Computed values

* O vacancy in the interface region of SiO₂ on relaxed Si₀.₅Ge₀.₅(001), site in the amorphous SiO₂ film, 0.0 Å off interface 1, CN = 2 (Si): HISS (remark: one site in one model; one charge is only metastable; the same calculation in HSE06 missed its lab check) (0/-1) charge transition level above the VBM of Si₀.₅Ge₀.₅ 3.79 eV, (0/-2) charge transition level above the VBM of Si₀.₅Ge₀.₅ 2.68 eV, (-1/-2) charge transition level above the VBM of Si₀.₅Ge₀.₅ 1.56 eV